First-principles data

Task: estimate the DFT-PBEsol result for LiHfPtTl (space group F-43m) (remark: without LO-TO splitting).
Answer: top zone-centre optical mode 358 1/cm

Q: What does DFT-PBEsol give for Ti2AgNiAl2 (space group P-6m2, hexagonal)?
A: The N(E) within ~0.2 eV of EF is 0.924 states/eV per atom, the G_VRH is 57.56 GPa, the E_Hill is 151.1 GPa, the elastic stiffness c11 is 247.1 GPa, the elastic stiffness c12 is 105.4 GPa and the elastic stiffness c13 is 85.31 GPa.